rev-vdW-DF2 predicts that W(CO)3 on tetragonal WSi2(112) with Si termination has a shortest W–Si bond length between adsorbate and surface of 2.67 Å, a d_min(W_ads-W_surf) of 3.32 Å, a maximum W-C bond length within the adsorbate of 2.01 Å and a d(C–O) in the adsorbate of 1.16 Å.

r²SCAN+rVV10 predicts that an individual Ir adatom on the (100) face of iridium has a minimum adatom–Ir distance at the TS of the lowest-barrier hop of 2.34 Å, a transition-state height above the clean surface's topmost atom, for the lowest-barrier hop of 1.84 Å, a Bader charge at the saddle point of the lowest-barrier hop of -0.08 e and an absolute Hirshfeld spin moment of the adatom at the saddle point of the easiest hop of 0.59 μB.

HSE06-D3(BJ)//r²SCAN+rVV10 with a CCSD(T) cluster correction predicts that the reaction O-H* + Si2Cl6 → O-SiCl3* + SiHCl3 (first ligand exchange; SiCl3 = trichlorosilyl) on SiO2(101) (α-cristobalite, 4.9 single silanols/nm²) (1.63 nm² surface cell) (remark: r2SCAN+rVV10 missed its lab check on barriers; a higher saddle may lie on the way) has a forward barrier from the adsorbed state of 1.64 eV, a ΔE‡ relative to separated reactants of 0.97 eV, a transition-state energy relative to the adsorbed products of 2.92 eV and a maximum rise in energy from any state to a later one on the full reaction and desorption profile of 1.64 eV.

r²SCAN+rVV10 gives a vacuum-separated HfO2 (001) slab containing 6 cation planes and constructed from the non-centrosymmetric orthorhombic structure (space group Pca2_1) (polar axis c, in-plane lattice relaxed, with areas as cut, with 1 × (OH⁻ added on the positive face and H⁺ added on the negative face) per 26 Å² cell) (remark: not checked against measurements; sensitive to the arrangement of H; the k-mesh can miss a band edge) a bulk-referenced electron affinity (positive polarization face) of 1.87 eV and an electron affinity χ of the negatively poled surface, referenced to the bulk conduction band minimum of 1.74 eV.

ωB97M-V//PBE0-D3(BJ) predicts that the gas-phase reaction SiF(CH3)3 → SiF(CH2)(CH3) + CH4 (remark: this method missed its lab check on main-group barriers) has a ΔH‡(298 K), single step of 367.2 kJ/mol.

HSE06 on r²SCAN+rVV10 geometries gives polar orthorhombic HfO2 (No. 29) with 3.12% of the anions replaced by N and 1.56% of the O sites vacant to balance charge (no external stress, supercell composition Hf32O61N2) (remark: not checked against measurements) a computed band-gap energy (counting any defect levels) of 4.80 eV.

RPBE//r²SCAN+rVV10 gives the etch reaction MgCl2(s) + 2 iPrOH(g) → Mg(OiPr)2(g) + 2 HCl(g) of MgCl2 (bulk) in R-3m (remark: only r2SCAN+rVV10 has a lab check's verdict) an overall energy of reaction per atom etched of 3.31 eV.

HSE predicts that a near-interface O vacancy with incorporated F in the Si4O5N2/Si(001) stack (0.3 Å deep in a-Si4O5N2, measured from interface 1) (remark: one site in one model) has a total spin magnetisation in charge state -1 of 0.00 μB, a shortest bond length of the F atom, to Si, charge state -1 of 1.585 Å and an IAO charge of the F atom, charge state -1 of -0.55 e.

rev-vdW-DF2//r²SCAN+rVV10 gives the reaction Al* + H(Me2amd)(g) → Al(Me2amd)* + H* (on O) (Me2amd = N,N'-dimethylacetamidinate) at a top Al atom (originally bonded to 3 O) on bare amorphous Al2O3 (1.11 nm² cell) (remark: not checked against measurements; one patch of a glass that a learned potential made) a reaction energy of the ligand's uptake of -2.77 eV.

LAK on r²SCAN geometries gives a Ga atom (neighbours O at 1.82, 1.85, 1.87 and 1.91 Å; nearest metal Ga at 3.04 Å; 4.22 Å from the defect) at an O vacancy (charge +1; the missing O was bonded to 1 In and 2 Ga; nearest metals Ga at 2.2 Å, In at 2.3 Å, Ga at 2.9 Å, In at 2.9 Å and Zn at 3.6 Å) in amorphous form of InGaZnO4 (remark: not checked against measurements; a learned potential made the glass; the isotropic part lacks core polarization; this form is never the stable one in HSE06) a ⁶⁹Ga Fermi-contact hyperfine constant of 54.4 MHz, a gallium-69 principal hyperfine value of least magnitude of 51.0 MHz, a ⁶⁹Ga HFC tensor principal value of intermediate magnitude of 51.3 MHz and a ⁶⁹Ga hyperfine principal value (largest in magnitude) of 61.0 MHz.

r²SCAN+rVV10//rev-vdW-DF2 predicts that the reaction CF* → C* + F* on Rh(211) (remark: the same calculation in rev-vdW-DF2 missed its lab check; the slab's lower magnetic state isn't used) has a forward barrier Ea,fwd, referenced to the adsorbed reactant of 0.70 eV.

PBE0-D3(BJ)//ωB97X-D3(BJ) predicts that gaseous IrF5⁻ (doublet, anion of: iridium pentafluoride) has an electronic energy of the S = 3/2 state relative to the S = 1/2 state of 0.21 eV.

r²SCAN+rVV10 gives anatase-type TiO2 with Ti-site co-doping by 2 Y and 1 W per 8 formula units (lowest-energy configuration found, zero stress, space group P1, axes of the ideal anatase cell with a ≤ b) (remark: not checked against measurements; the anatase cell is partly reconstructed; includes local shifts around the defects) an average polar displacement of Ti along a of 0.003 Å, an average Ti polar off-centering along b of 0.117 Å, an average polar displacement of Ti along c of 0.013 Å and an ionic contribution to the polarization based on formal charges of 13.7 μC/cm².

transition-state theory on r²SCAN on r²SCAN+rVV10 geometries gives one N2 molecule in hydrogenated amorphous silicon (a-Si:H) containing 10% hydrogen (H12Si108 supercell) (remark: not checked against measurements; a learned potential made the glass; for the intact gas, which may also react with the glass; may be too low, as a cell with no path isn't counted; uncertain by an order of magnitude or more; a real film may be far more permeable; in some cells the gas is partly an ion, which semilocal DFT favours) a log10 of the permeation coefficient in mol/(m·s·Pa) (low-pressure limit, 25 °C, median of 3 cells) of -63.8, a log10 of the permeation coefficient in mol/(m·s·Pa) (low-pressure limit, 200 °C, median of 3 cells) of -46.0 and a log10 of the permeation coefficient in mol/(m·s·Pa) (low-pressure limit, 400 °C, median of 3 cells) of -36.9.

DD-r²SCAN gives a carbon divacancy in 4H-carborundum (global-minimum configuration found for each charge state) (remark: not checked against measurements) a charge-state transition level (+2/+1) referenced to the VBM of 1.42 eV, a pressure coefficient of ε(+2/+1) − EV of -5 meV/GPa and a pressure coefficient of EC − ε(+2/+1) of 8 meV/GPa.

r²SCAN+rVV10 with HSE06 band edges gives a copper atom occupying a tungsten lattice site in 2H-tungsten(IV) sulfide (dopant-favourable growth limit, (Δμ_Cu, Δμ_W) = (-0.49, -2.59) eV with respect to the elements) (remark: not checked against measurements) a formation energy E_f of the defect with charge +1 for a Fermi level at the top of the valence band of 3.67 eV, a formation energy E_f of the defect with charge 0 for a Fermi level at the top of the valence band of 3.58 eV, a formation energy E_f of the defect with charge -1 for a Fermi level at the top of the valence band of 4.21 eV and an E_form (EF at midgap) of 3.42 eV.

r²SCAN-D4//ωB97X-D3(BJ) predicts that the gas-phase DEA channel Si(GeH3)Cl3 + e⁻ → SiCl3⁻ + GeH3 (remark: not checked against measurements) has a thermodynamic energy threshold E_thr at 0 K of 0.26 eV.

r²SCAN predicts that a pair of substitutional silicon (replacing copper) and interstitial nitrogen atoms in copper (Cu) in Fm-3m (periodic simulation cell of 108 sites) has a Si–N interatomic distance (most energetically favourable geometry identified) of 1.73 Å.

LAK ΔSCF on r²SCAN geometries gives an In atom (with a share of the trapped electrons; neighbours O at 2.10, 2.27 and 2.53 Å; nearest metal Zn at 2.60 Å; 3.08 Å from the defect) at interstitial H (charge -1; as a hydroxyl; nearest metals In at 2.6 Å, In at 2.6 Å, Ga at 2.6 Å, In at 3.0 Å and In at 3.1 Å) in amorphous multicomponent oxide with In, Ga and Zn cations in a mole ratio of 2:1:1 (remark: not checked against measurements; a learned potential made the glass; it may ionize in a larger cell; metals trap two of the electrons, and in HSE06 such forms are almost never as stable as charge +1; includes a lasting rearrangement of the glass; without the cell's charged background, about 0.2 eV higher per unit of positive charge) an In 3d XPS binding energy shift vs. the mean over In atoms in the defect-free film of -0.49 eV.

ωB97M-V//PBE0-D3(BJ) gives the gas-phase reaction Ru(EtCp)Et(CO)2 + NH3 → RuEt(NH2)(CO)2 + EtCpH (remark: not checked against measurements) a reaction enthalpy at 298 K of 217.6 kJ/mol, a reaction Gibbs energy, ΔrG, at T = 298 K and p = 1 bar of 203 kJ/mol, a reaction Gibbs energy, ΔrG, at T = 500 K and p = 1 bar of 192 kJ/mol and a reaction Gibbs energy, ΔrG, at T = 700 K and p = 1 bar of 181 kJ/mol.

HISS predicts that V_O+NH near the interface of amorphous Al2O3 on amorphous InGaZnO4 (0.2 Å deep in a-InGaZnO4, measured from interface 1) (remark: one site in one model; a lower structure may be missing; the passivant doesn't stay bonded at the defect; includes a wider rearrangement of the stack; not checked against measurements) has a ΔE of passivation exchanging atoms with molecular N2 and H2 (negative means exothermic), EF = midgap of amorphous InGaZnO4 of 0.07 eV and an energy of the passivation reaction with NH3 that releases H2 (negative = exothermic), EF at midgap of amorphous InGaZnO4 of 1.30 eV.

harmonic transition-state theory on RPBE//rev-vdW-DF2 predicts that the surface reaction CH2CC_ads → CHCC_ads + H_ads on single-crystal Ru(10-15) has a log10(kf/s⁻¹) at 200 °C of 4.9, a log10(kf/s⁻¹) at 300 °C of 6.4, a log10(kf/s⁻¹) at 400 °C of 7.5 and a log10 of the site-normalized backward rate constant in s⁻¹ at unit coverages, 300 °C of 6.8.

r²SCAN+rVV10 gives hexagonal wurtzite Al0.67Sc0.33N having Mg on 6.25% of its cation sites and compensating vacancies on 2.08% of its N sites (unstressed, disorder represented by a single Al29Sc16Mg3N47 quasirandom cell) (remark: this method missed its lab check) an ε∞,⊥ of 5.06 and an ion-clamped dielectric constant parallel to c of 5.35.

LAK on r²SCAN geometries predicts that a Zn atom (bonded to 3 O and 1 H; to 4 O without the defect; 1.79 Å from the defect) at an O vacancy holding one H (charge +1; as H on metal; the missing O was bonded to 1 Ga and 2 Zn; nearest metals Ga at 1.9 Å, Zn at 2.0 Å, Zn at 2.6 Å, Zn at 2.8 Å and Zn at 2.9 Å) in amorphous Ga-Zn mixed oxide with a molar Ga-to-Zn ratio of 1:5 (remark: such values missed their lab check; a learned potential made the glass; includes a lasting rearrangement of the glass) has a ⁶⁷Zn NMR quadrupolar coupling parameter C_Q of 22.4 MHz.

transition-state theory on HSE06-D3(BJ)//r²SCAN+rVV10 predicts that 3-hexyne adsorbed on amorphous TiO2 surface with an OH density of 4.1 nm⁻² (1.46 nm² surface unit cell) (remark: not checked against measurements; one patch of a glass that a learned potential made) has an Arrhenius activation energy Ea,des for desorption of the intact molecule, T = 250 °C of 0.96 eV, a log10 of the rate coefficient for molecular desorption in s⁻¹ at 150 °C of 5.5, a log10 of the rate coefficient for molecular desorption in s⁻¹ at 250 °C of 7.7, a log10 of the rate coefficient for molecular desorption in s⁻¹ at 350 °C of 9.2 and a log10 of the rate coefficient for molecular desorption in s⁻¹ at 450 °C of 10.2.

a collision-limit estimate on PBE0-D3(BJ) gives the gas-phase reaction ZrCl4 → ZrCl3 + Cl (remark: not checked against measurements) a log10 of the upper limit to the high-pressure-limit rate constant (s⁻¹) at 200 °C of -34.9, a log10 of the upper limit to the high-pressure-limit rate constant (s⁻¹) at 300 °C of -25.8 and a log10 of the upper limit to the high-pressure-limit rate constant (s⁻¹) at 400 °C of -19.4.

LC-ωPBE-D3(BJ)/SMD//B3LYP-D4 predicts that the aqueous cleavage of the B-F bond of [BF3-F]⁻ by water (3 further explicit waters, in pure water, direct path with no adduct) (remark: this method missed its lab check) has an effective activation Gibbs energy at 25 °C (maximum rise above the lowest preceding minimum, reactants included) of 142.5 kJ/mol and a base-10 logarithm of the per-bond Eyring rate (s⁻¹) in neat water at 25 °C of -12.2.

B3LYP-D4/C-PCM with no outer waters gives aqueous [Sr(C2H4NO2)(H2O)7]⁺ (dodecahedral, singlet, ligand bound by 1 carboxyl O; ligand, in any protonation state: glycinate) an O–H bond length for the most positively charged H of 0.969 Å, a zero-point energy of 612.0 kJ/mol and a CN of Sr of 8.

r²SCAN predicts that Sb on Ni's site in MnP-type NiSi in Pnma (remark: not checked against measurements) has a relaxation volume of 18.0 Å3, a formation energy sensitivity to equibiaxial tensile strain in the (001) plane, ∂E_form/∂ε of -309 meV/% and a strain coefficient of the formation energy for uniaxial stress along [100], tension positive of -33 meV/%.

PBEsol on r²SCAN+rVV10 geometries predicts that the short-circuited TaN(111)/wz-Al0.75Y0.25N(0001)/TaN(111) heterostructure with each electrode terminated by its N plane (8 cation layers, ordered alloy whose minority cations form zigzag chains, rocksalt TaN pseudomorphic to the film, single ferroelectric domain, abrupt junctions) (remark: the same calculation in HSE06 missed its lab check; the electrode is strained by up to 7.8%; an electrode reconstructed) has a Schottky barrier for electrons ΦBn (P away from the contact) of 0.80 eV, a Schottky barrier for electrons ΦBn (P toward the contact) of 1.06 eV, a hole barrier height for polarization directed away from the interface of 1.89 eV and a hole barrier height for polarization directed toward the interface of 1.63 eV.

DFT-LDA predicts that polar orthorhombic HfO2 (space group 29) with a cation-site C fraction of 6.25% (unstressed, disorder represented by a single Hf30C2O64 quasirandom cell) (remark: not checked against measurements) has a computed band-gap energy (counting any defect levels) of 3.79 eV.

harmonic transition-state theory on rev-vdW-DF2 gives the reaction Al(acac)(CH3)* → Al(acac)* + CH3* on Al/Ir-terminated IrAl(110) (acac: acetylacetonate) (remark: this method missed its lab check on barriers) a log10(kf/s⁻¹) at 200 °C of 5.5, a log10(kf/s⁻¹) at 300 °C of 7.2, a log10(kf/s⁻¹) at 400 °C of 8.4 and a log10 of the site-normalized backward rate constant in s⁻¹ at unit coverages, 300 °C of 6.7.